Calculated properties

r²SCAN predicts that orthorhombic HfZrN in Cmmm (uniaxially strained by -2% along [010]) has a mean atomic volume of 16 Å^3/atom.

PET-MAD-S 1.6+D3(BJ) (machine-learned potential) predicts that trigonal InGa3Se3S in P3m1 (-0.8% isotropic strain within the (0001) plane) has a mean atomic volume of 24 Å^3/atom.